Computed values

Mo(100) + 30.3 F/nm² (adsorbed on the bare surface), 0.79 nm² supercell by rev-vdW-DF2//r2SCAN+rVV10 (remark: a rebuilt layer, which a real surface needn't reach; its electronic state is in doubt; r2SCAN+rVV10 missed its lab check on level shifts; r2SCAN+rVV10's magnetism here may be an artefact) → vacuum level relative to the Fermi level 6.34 eV, work function change relative to the unmodified surface 1.99 eV
hexagonal GaN, O_i defect, charge-neutral by GGA-PBEsol → d(O–N) to the closest N atom 1.45 Å, d(O–Ga) to the closest Ga atom 1.81 Å, O–Ga distance to the 2nd nearest Ga atom 1.97 Å, O–N distance to the 2nd nearest N atom 2.42 Å
Rh(C2H4)2* → Rh(C2H4)* + C2H4* on Al/Rh-terminated RhAl(110) by optB88-vdW//rev-vdW-DF2 (remark: this method puts whole depositions too far uphill) → reaction energy with each species adsorbed separately 0.05 eV
amorphous In-Zn oxide (In:Zn = 5:1), O atom (bonded to 4 In; 3.22 Å from the defect) at interstitial H (charge -1; as a hydroxyl; nearest metals Zn at 2.5 Å, In at 2.6 Å, In at 2.8 Å, In at 2.9 Å and In at 2.9 Å) by r²SCAN (remark: such values missed their lab check; a learned potential made the glass; it may ionize in a larger cell; metals trap two of the electrons, and in HSE06 such forms are almost never as stable as charge +1; includes a lasting rearrangement of the glass) → C_Q(¹⁷O) 2.78 MHz, quadrupole asymmetry parameter η 0.76